- thermal ALD Cu on Cu(111), pulse sequence [CuCl]3 → H2O, doses: 10 Pa for 2 s then 100 Pa for 10 s, with 5 s purges: a mean-field microkinetic model on r2SCAN+rVV10//rev-vdW-DF2 (worse than guessing on published processes) (remark: this model missed its lab check; growth may be false or begin too cold, as the functionals may put it too far downhill; saturation is unsure, as dense layers rebuild the surface; no growth of Cu) net Cu GPC at 100 °C 0.00 atoms/nm², net Cu GPC at 200 °C 0.00 atoms/nm², net Cu GPC at 300 °C 0.00 atoms/nm²